{"compound": "K2TaNbO6", "space_group": "P4/mmm", "system": "neutral O interstitial, 30-atom cell", "method": "DFT (PBE)", "total magnetic moment per cell [μ_B]": 2, "largest on-site spin moment [μ_B]": 1.262}
{"compound": "MgSnO2", "space_group": "P21/m", "system": "(010) surface, 3.5 Å film", "method": "DFT (PBE)", "remark": "doubtful: it includes the strain energy of another functional's geometry", "E_surf [J/m²]": 0.76}
{"compound": "HfZrTi₂Ge₂Si₆", "space_group": "C2", "method": "LAK", "remark": "doubtful: it includes the strain energy of another functional's geometry", "HfTiGeSi₃–ZrTiGeSi₃ mixing energy (C2 endmembers as reference) [meV atom⁻¹]": 0.364}
{"compound": "AgNiCuAl", "space_group": "P4mm", "system": "(110) surface, 4.1 Å film", "method": "DFT (PBE)", "remark": "doubtful", "electronic density of states near the Fermi level (within about 0.2 eV) [states/eV per atom]": 0.446}
{"compound": "Ga₂AlP₃(100) surface", "space_group": "I4̄m2", "system": "film 5.8 angstroms in thickness", "method": "PBEsol+D3(BJ)", "calculated minimum direct energy gap [eV]": 0.589}
{"compound": "SiO2", "space_group": "C2", "system": "Ag substituting for Si (site 2 of 4), 25% Ag", "experiment": "undoped SiO2 (α-quartz, P3121): band gap = 8.9 eV", "method": "DFT (PBE)", "calculated widest band gap in the vicinity of the Fermi level [eV]": 3.225, "calculated occupied-unoccupied gap [eV]": 0.091}
{"compound": "WGeSi", "system": "(010) film, about 8 Å thick ({001} on the underlying tetragonal axes), with Pd for the outermost Ge", "method": "DFT (LDA)", "electronic density of states near the Fermi level (within about 0.2 eV) [states/eV per atom]": 0.559}
{"compound": "CdHgBeTe₃(112̄0) surface", "space_group": "P3m1", "system": "film 8.9 angstroms in thickness", "method": "HSE06@PBE", "calculated VBM–CBM gap [eV]": 1.87}
{"compound": "Fe₄Co(100) surface", "space_group": "C2/m", "system": "film 6.9 angstroms in thickness", "method": "EAM (force field)", "E_surf [J/m²]": 1.65}
{"compound": "TeSe₅", "space_group": "P1", "method": "HSE06@PBE", "calculated widest band gap in the vicinity of the Fermi level [eV]": 1.292, "calculated occupied-unoccupied gap [eV]": 1.292}
{"compound": "wurtzite cadmium sulfide(101̄0) surface", "system": "film 7.3 angstroms in thickness", "experiment": "CdS (P63mc): electron affinity = 4.5 eV", "method": "DFT (r2SCAN)", "electron affinity [eV]": 4.22}
{"compound": "ordered AlAs₀.₅Sb₀.₅", "space_group": "Pmn2₁", "method": "DFT (LDA)", "calculated widest band gap in the vicinity of the Fermi level [eV]": 0.829, "calculated occupied-unoccupied gap [eV]": 0.829}
{"compound": "ordered Zn₀.₅Cd₀.₅S", "space_group": "P4̄m2", "method": "DFT (LDA)", "remark": "doubtful: it includes the strain energy of another functional's geometry", "CdS–ZnS mixing energy (F4̄3m endmembers as reference) [meV atom⁻¹]": 15.40}
{"compound": "ordered Hf₀.₅Zr₀.₅O₂(100) surface", "space_group": "Cmmm", "system": "film 10.2 angstroms in thickness", "method": "DFT (PBEsol)", "ionization potential (IP) [eV]": 6.97}
{"compound": "cesium dichloroiodide", "space_group": "R3̄m", "system": "sulfur substitutional on iodine (SI), sublattice concentration 1/8", "method": "DFT (PBEsol)", "total magnetic moment per cell [μ_B]": 1, "largest on-site spin moment [μ_B]": 0.361}
{"compound": "AlBAsSb(112̄0) surface", "space_group": "R3m", "system": "film 3.9 angstroms in thickness", "method": "WC", "electron affinity [eV]": 3.94}